DFT results

According to rev-vdW-DF2//r2SCAN+rVV10, the ligand transfer F* + SiBr4 → Br* + SiFBr3, which hands Br to a top Ga atom (originally bonded to 3 F and 2 O) on β-Ga$_2$O$_3$(010) slab with a fluorinated surface holding 11.6 F per nm² (A = 1.37 nm² per surface cell) (remark: r2SCAN+rVV10 missed its lab check on barriers; a more strongly bound state lies off this path; the saddle covers only part of the step; the surface is metastable, as it has a lower form) has a maximum energy climb along the path through desorption, from any state to a later one of 0.66 eV.
According to r²SCAN, brittle cleavage parallel to the (0001) crystallographic plane of scandium (Sc) in #194 (cleaved between atomic layers spaced 2.59 Å apart) (remark: a lower, probably false magnetic state was set aside) has a rigid decohesion energy at an opening of 1.05 Å of 0.884 J/m², a rigid decohesion energy at an opening of 1.4 Å of 1.267 J/m², a rigid decohesion energy at an opening of 1.9 Å of 1.736 J/m², a rigid decohesion energy at an opening of 2.6 Å of 2.207 J/m², a rigid decohesion energy at an opening of 3.6 Å of 2.568 J/m² and an unrelaxed W$_{sep}$ at large separation of 2.790 J/m².